HgGaSSe, free-standing 2D crystal, ε_biax = +2% in plane by GGA-PBEsol -> DOS near E_F (about ±0.2 eV) 0.460 states/eV per atom
PbHgSeTe (R3m, no. 160) by SevenNet-0 (machine-learned potential) -> formation energy -0.30 eV/atom
Ru2Ir5Co5 (P3m1), +1% biaxial strain in the (10-10) plane by PET-OMat-S (machine-learned potential) -> E_strain 3.797 meV per atom, mean in-plane stress σ_∥ (positive = tensile) 4.555 GPa
Co2Ni2GeSi3 (Pm), +2.4% biaxial strain in the (001) plane, other dimensions held by GGA-PBE -> DOS near E_F (about ±0.2 eV) 0.399 states/eV per atom, E_strain 16.57 meV per atom, mean in-plane stress σ_∥ (positive = tensile) 8.584 GPa
rocksalt MgS (Fm3̄m, no. 225) by GGA-PBEsol -> unit-cell parameter a 5.178 Å, ρ_calc 2.696 g/cc, average nearest-neighbor distance 2.589 Å, minimum distance from Mg to any other atom 2.589 Å; vs experiment: a = 5.19 Å (NaCl, 298 K), density = 2.68 g/cm³ (pycnometry)
CuAlW₂O₈ (P2, no. 3) by MACE-MPA-0 (machine-learned potential) -> VRH shear modulus G 52.51 GPa, VRH Young's modulus 141.6 GPa, ν_VRH 0.348, longitudinal wave speed c_L in a polycrystal 5.539 km/s, aggregate shear-wave velocity V_S 2.675 km/s, Debye temperature derived from elastic moduli 401.8 K
LuInGa2O6 (R3) by MACE-MPA-0 (machine-learned potential) (remark: without LO-TO splitting) -> ω_max(Γ) 609 cm^-1
SnPb₂SeTe₂ (P3̄m1, no. 164) by r2SCAN meta-GGA -> unit-cell parameter a 4.501 Å, c-axis lattice parameter 11.01 Å, ρ_calc 7.456 g/cc, average nearest-neighbor distance 3.146 Å, min. Pb–1NN distance 3.111 Å, longest Pb bond length in the first coordination shell 3.254 Å
Li₄PbSe₂I₂ (P4/mmm, no. 123) by HSE06@PBE -> computed band-gap energy 1.46 eV
HfSnS₄ (C2/m, no. 12), -1.2% axial strain in the [001] direction by PBE+D3(BJ) -> unit-cell parameter a 13.11 Å, unit-cell edge length b 3.633 Å, c-axis lattice parameter 6.282 Å, ρ_calc 5.316 g/cc, average nearest-neighbor distance 2.550 Å, min. Hf–1NN distance 2.538 Å
ZrWAl₆ (C2/m, no. 12) by SevenNet-l3i5 (machine-learned potential) -> formation energy -0.36 eV/atom
Al₃PBiSb (P3m1, no. 156) by SCAN -> C44 28.91 GPa, ν_VRH 0.266, longitudinal wave speed c_L in a polycrystal 4.777 km/s, aggregate shear-wave velocity V_S 2.697 km/s, Debye temperature derived from elastic moduli 297.7 K